Cl/CoSi2(111) (Si-Co-Si trilayer termination) at 3.6 Cl nm⁻², from the clean surface, 1.10 nm² cell
functional: r2SCAN+rVV10
remark: from a provisional projection
mean Cl-Si ICOHP (added Cl bonded to 1 Si): -6.95 eV
mean Cl-Si bond order ICOBI (added Cl bonded to 1 Si): 0.85